First-principles data

According to PBE, Cs3CoBr5 in I4/mcm, no. 140 (AFM stacking of FM (101) layers) has a net magnetization of 0.0 μB/atom.
According to PBE, LuMn4P12 in Im-3, no. 204 has an a-axis lattice constant of 7.904 Å.
According to PBE, hexagonal La2O3 in P-3m1 (-1% uniaxial strain along [0001]) has a lowest zone-center optical phonon frequency (negative if imaginary) of 99.10 1/cm, a mean clamped-ion dielectric constant of 4.770, a long-wavelength refractive index n∞ averaged over polarisation directions of 2.184 and an optical birefringence (extraordinary minus ordinary) of -0.021. In experiments on unstrained La2O3 (P-3m1), the electronic permittivity is 4 (from refractive index squared) and the refractive index is 2.
According to LDA, PtSe2 in P-3m1, no. 164 (at the lattice parameters of PtS2) has a DOS within ~0.2 eV of EF of 0.285 states/eV per atom.
At the PET-MAD-S 1.6 (machine-learned potential) level, Sn3GeSi2N8 in Pm, no. 6 (remark: without LO-TO splitting) shows a highest phonon wavenumber at q = 0 (without LO–TO splitting) of 973 1/cm.
According to EAM (force field), μ-Ta7Fe6 (ε_biax = +1.6% in the (0001) plane) has an atomic volume of 15 Å^3/atom.
At the PBE+D3(BJ) level, InCuSn in I4/mmm, no. 139 (at the lattice parameters of AgCuSn) shows a DOS within ~0.2 eV of EF of 0.332 states/eV per atom.
According to LDA, Mo3ReS5Se3 in P3m1, no. 156 (ε_biax = +1.6% in the (0001) plane) has a max. atomic spin moment ms of 0.000 μB.
At the PET-MAD-S 1.6 (machine-learned potential) level, a sheet of Sb2Te3 shows a lowest zone-center optical phonon frequency (negative if imaginary) of 46.51 1/cm.
At the HSE06@PBE level, In3GaSe2S2 in P3m1, no. 156 (ε_biax = -3% in the (0001) plane) shows a calculated band-gap energy of 1.8 eV.
According to HSE06@PBE, Ga2AlP3 in P3m1, no. 156 ((0001) plane strained biaxially by +2%, remaining dimensions unchanged) has a calculated lowest direct band-gap energy E_dir of 2.376 eV.
At the PBEsol level, MgHgO10 in C2/m shows a DOS within ~0.4 eV of EF of 0.322 states/eV per atom.
At the PET-OMAD-S (machine-learned potential) level, Ru2Ir2Cu3Al7 in P4mm, no. 99 shows an elastic stiffness coefficient c44 of 102.2 GPa.
At the PBEsol level, Ge2N2O in Cmc2_1, no. 36 shows an εs of 8.
According to PBE, delta′-NbN in P6_3/mmc, no. 194 has an a-axis lattice constant of 2.982 Å, a c-axis lattice parameter of 5.567 Å, a ρ_calc of 8.282 g cm⁻³, a nearest-neighbor distance averaged over all atoms of 2.214 Å, a minimum distance from Nb to its nearest neighbors of 2.214 Å and a distance from Nb to its farthest first-shell neighbor of 2.214 Å. Experiment gives it a = 2.97, c = 5.55 Å (δ'). Experiment gives NbN (phase not stated) a density of 8470 kg/m³, or 8.47 g/cm³.
At the PBE level, a sheet of Sn3Se5S (remark: doubtful) shows an ionization energy of 6.2 eV.